Task: estimate the CCSD(T)//ωB97X-D3(BJ) result for the gas-phase dissociative ionization e⁻ + GeMe3 → GeMe2 + CH3⁺ + 2 e⁻ (remark: not checked against measurements; a structure keeps a stray imaginary mode).
Answer: thermochemical threshold energy at 0 K 11.86 eV

Q: What does r2SCAN-D4//ωB97X-D3(BJ) give for the gas-phase dissociative ionization e⁻ + Ru(dmbd)(CO)2 → Ru(CO)2 + dmbd⁺ + 2 e⁻ (dmbd: 2,3-dimethylbutadiene) (remark: not checked against measurements)?
A: The thermochemical threshold energy at 0 K is 11.01 eV.

Q: What does ωB97M-V//ωB97X-D3(BJ) give for the gas-phase dissociative ionization e⁻ + MoOCl(NMe2) → MoCl(NMe2)⁺ + O + 2 e⁻ (remark: not checked against measurements; a ground state's spin is unsure)?
A: The thermochemical threshold energy at 0 K is 13.34 eV.

Task: estimate the ωB97M-V//ωB97X-D3(BJ) result for the gas-phase ion-pair formation e⁻ + RuCp(allyl)(CO) → RuCp(allyl)⁻ + CO⁺ + e⁻ (remark: not checked against measurements).
Answer: thermochemical threshold energy at 0 K 15.50 eV

Q: What does B2GP-PLYP-D3(BJ)//ωB97X-D3(BJ) give for dissociative electron ionisation of an isolated CF3CF2CHF2 molecule into C2F5⁺, neutral CHF2 and 2 outgoing electrons (parent molecule: 1,1,1,2,2,3,3-heptafluoropropane) (remark: this method's mean absolute error is over its lab check's limit)?
A: The thermochemical threshold energy at 0 K is 13.06 eV.

Q: What does B2GP-PLYP-D3(BJ)//ωB97X-D3(BJ) give for the gas-phase dissociative ionization e⁻ + GaMe → Ga⁺ + CH3 + 2 e⁻ (remark: not checked against measurements)?
A: The thermochemical threshold energy at 0 K is 8.58 eV.

Task: estimate the B2GP-PLYP-D3(BJ)//ωB97X-D3(BJ) result for the gas-phase dissociative electron attachment e⁻ + CHClBr → CClBr + H⁻ (remark: not checked against measurements).
Answer: thermochemical threshold energy at 0 K 3.21 eV

Q: What does B2GP-PLYP-D3(BJ)//ωB97X-D3(BJ) give for FeF(g) + e⁻ → Fe(g) + F⁻(g) (remark: not checked against measurements; a ground state's spin is unsure)?
A: The thermochemical threshold energy at 0 K is 1.24 eV.

Q: What does CCSD(T)//ωB97X-D3(BJ) give for electron-impact ion-pair formation from gas-phase InCl(AsH3) giving In(AsH3)⁺ and Cl⁻ (remark: not checked against measurements)?
A: The thermochemical threshold energy at 0 K is 6.18 eV.

Task: estimate the PBE0-D3(BJ)//ωB97X-D3(BJ) result for the gas-phase dissociative electron attachment e⁻ + IrF2Cl → IrFCl + F⁻ (remark: not checked against measurements).
Answer: thermochemical threshold energy at 0 K 0.11 eV

Task: estimate the PBE0-D3(BJ)//ωB97X-D3(BJ) result for the gas-phase dissociative electron attachment e⁻ + SiF3(SMe) → SiF2(SMe)⁻ + F (remark: not checked against measurements).
Answer: thermochemical threshold energy at 0 K 4.50 eV

Q: What does r2SCAN-D4//ωB97X-D3(BJ) give for the gas-phase electron-impact dissociative ionization SnOCl + e⁻ → Cl⁺ + SnO + 2e⁻ (remark: not checked against measurements)?
A: The thermochemical threshold energy at 0 K is 15.12 eV.

Task: estimate the PBE0-D3(BJ)//ωB97X-D3(BJ) result for the gas-phase dissociative electron attachment e⁻ + nBuOH → CH3CH2CH2CH2O⁻ + H (parent molecule: 1-butanol) (remark: not checked against measurements).
Answer: thermochemical threshold energy at 0 K 2.61 eV

Task: estimate the PBE0-D3(BJ)//ωB97X-D3(BJ) result for dissociative electron attachment to gas-phase SbF2Cl yielding F⁻ and SbFCl (remark: not checked against measurements).
Answer: thermochemical threshold energy at 0 K 1.43 eV

Q: What does B2GP-PLYP-D3(BJ)//ωB97X-D3(BJ) give for the gas-phase dissociative electron attachment e⁻ + Mo(SiMe3)F5 → Mo(SiMe3)F4 + F⁻ (remark: not checked against measurements; the neutral has a lower form)?
A: The thermochemical threshold energy at 0 K is 0.25 eV.

Q: What does CCSD(T)//ωB97X-D3(BJ) give for the formation of the HfCl2⁺/NH2⁻ ion pair in electron collisions with free HfCl2(NH2) molecules (remark: not checked against measurements)?
A: The thermochemical threshold energy at 0 K is 11.37 eV.